Computed values

Calculations on Nb2VCN2 (I4/mmm) (on the lattice of TiNb2CN2) with r²SCAN yield an electronic DOS in a window of about ±0.2 eV centered on the Fermi energy of 0.512 states/eV per atom, a direction-averaged ωp of 6.872 eV, a Drude plasma frequency for light polarized in the basal plane of 8.314 eV, a c-axis Drude plasma frequency of 1.855 eV, a mean ρ0 × λ over crystal directions of 6.879 10⁻¹⁶ Ω m² and a (ρλ)_ab of 4.714 10⁻¹⁶ Ω m². With r²SCAN, we obtain for Zn3Pd2Nb (P4mm) an electronic DOS in a window of about ±0.2 eV centered on the Fermi energy of 0.461 states/eV per atom. With HSE12+SOC, we obtain for Rh2RuLaB (P4/mmm) an electronic DOS in a window of about ±0.2 eV centered on the Fermi energy of 0.394 states/eV per atom. Calculations on MnSi2 (I4/mcm) with OFR2 yield an electronic DOS in a window of about ±0.2 eV centered on the Fermi energy of 0.565 states/eV per atom. With GGA-PBEsol, we obtain for rock-salt InP (Fm-3m) (-0.75% uniaxial strain along [111]) an electronic DOS in a window of about ±0.2 eV centered on the Fermi energy of 0.528 states/eV per atom, a mean Fermi speed of 7.490 10⁵ m/s, an energy relative to the unstrained structure of 0.342 meV atom⁻¹ and a stress along the uniaxial loading direction (positive for tension) of -0.702 GPa. Calculations on CrB-type YSi (-4.5% uniaxial strain along [010]) with r²SCAN yield an electronic DOS in a window of about ±0.2 eV centered on the Fermi energy of 0.477 states/eV per atom, a mean Fermi speed of 4.739 10⁵ m/s, an energy relative to the unstrained structure of 30.31 meV atom⁻¹ and a stress along the uniaxial loading direction (positive for tension) of -10.21 GPa. With GGA-PBEsol, we obtain for ZrNbP2 (R3m) an electronic DOS in a window of about ±0.2 eV centered on the Fermi energy of 0.582 states/eV per atom, a mean Fermi speed of 4.020 10⁵ m/s, an isotropic shear modulus μ (Hill approximation) of 80.59 GPa, a Hill Young's modulus EH of 208.2 GPa, a C11 of 251.9 GPa and a C12 of 89.39 GPa. With AM05, we obtain for Ga4NP2Sb (P3m1) (-2% uniaxial strain along [1-100]) an electronic DOS in a window of about ±0.2 eV centered on the Fermi energy of 0.127 states/eV per atom. Calculations on GaZnAu2Mg (P3m1) with BEEF-vdW yield an electronic DOS in a window of about ±0.2 eV centered on the Fermi energy of 0.275 states/eV per atom. With r2SCAN+SOC, we obtain for CaYCd2 (Fm-3m) an electronic DOS in a window of about ±0.2 eV centered on the Fermi energy of 0.553 states/eV per atom and a mean Fermi speed of 6.019 10⁵ m/s. Calculations on SrBaSb (P4/nmm) with GGA-PBEsol yield an electronic DOS in a window of about ±0.2 eV centered on the Fermi energy of 1.616 states/eV per atom, a direction-averaged ωp of 2.219 eV, a Drude plasma frequency for light polarized in the basal plane of 1.840 eV, a mean ρ0 × λ over crystal directions of 21.64 10⁻¹⁶ Ω m², a (ρλ)_ab of 30.38 10⁻¹⁶ Ω m² and a c-axis resistivity–mean free path product of 13.73 10⁻¹⁶ Ω m². With r2SCAN+SOC, we obtain for GaZn3Zr2 (Pmm2) an electronic DOS in a window of about ±0.2 eV centered on the Fermi energy of 0.463 states/eV per atom. Calculations on SrRh2Sn2 (I4/mmm) (on the lattice of SrAg2Sn2) with GGA-PBEsol yield an electronic DOS in a window of about ±0.2 eV centered on the Fermi energy of 0.733 states/eV per atom, a direction-averaged ωp of 3.585 eV, a Drude plasma frequency for light polarized in the basal plane of 3.463 eV, a c-axis Drude plasma frequency of 3.818 eV, a mean ρ0 × λ over crystal directions of 16.32 10⁻¹⁶ Ω m² and a (ρλ)_ab of 14.66 10⁻¹⁶ Ω m². With r²SCAN, we obtain for GaPdY2 (Amm2) an electronic DOS in a window of about ±0.2 eV centered on the Fermi energy of 0.746 states/eV per atom, a mean Fermi speed of 3.073 10⁵ m/s, a direction-averaged ωp of 2.937 eV and a mean ρ0 × λ over crystal directions of 21.22 10⁻¹⁶ Ω m². Calculations on Au3PtSr2 (R-3m) with BLYP yield an electronic DOS in a window of about ±0.2 eV centered on the Fermi energy of 0.510 states/eV per atom. With GGA-PBEsol, we obtain for ordered InP0.2Sb0.8 (R3m) an electronic DOS in a window of about ±0.2 eV centered on the Fermi energy of 0.047 states/eV per atom.